| compound | system | method | remark | result |
|---|---|---|---|---|
| amorphous hafnium-oxygen (33.3 at.% Hf and 66.7 at.% O) | carbon-on-hafnium substitution, mean over sites | HSE06 | this method failed its lab check; a learned potential made the glass | effective correlation energy U (charge -1) -1.49 eV |
| amorphous yttrium-oxygen (40 at.% Y and 60 at.% O) | nitrogen-on-oxygen substitution, mean over sites | HSE06 | this method failed its lab check; a learned potential made the glass | effective correlation energy U (charge 0) -0.22 eV |
| amorphous silicon-oxygen (33.3 at.% Si and 66.7 at.% O) | gold-on-silicon substitution, mean over sites | HSE06 | this method failed its lab check; a learned potential made the glass; HSE06 spreads holes too much in silica; only 3 of 6 sites gave a value | effective correlation energy U (charge -1) 3.73 eV |
| amorphous tantalum-oxygen (28.6 at.% Ta and 71.4 at.% O) | titanium interstitial, mean over sites | HSE06 | this method failed its lab check; a learned potential made the glass | effective correlation energy U (charge +3) 0.95 eV |
| amorphous aluminum-oxygen (40 at.% Al and 60 at.% O) | molybdenum-on-aluminum substitution, mean over sites | HSE06 | this method failed its lab check; a learned potential made the glass | effective correlation energy U (charge +2) 1.42 eV; effective correlation energy U (charge +1) 0.93 eV; effective correlation energy U (charge 0) 1.68 eV |
| amorphous InGaZnO4 | Pt on In's site, mean over sites | HSE06 | this method failed its lab check; a learned potential made the glass | effective correlation energy U (charge 0) 0.50 eV; effective correlation energy U (charge -1) 1.28 eV; effective correlation energy U (charge -2) -0.78 eV |
| amorphous gallium-oxygen (40 at.% Ga and 60 at.% O) | holes trapped by the film itself, mean over sites | HSE06 | this method failed its lab check; a learned potential made the glass | effective correlation energy U (charge +1) -0.53 eV |
| amorphous Si3N4 | S on N's site, mean over sites | HSE06 | this method failed its lab check in oxides; a learned potential made the glass; only 3 of 6 sites gave a value | effective correlation energy U (charge 0) 0.14 eV |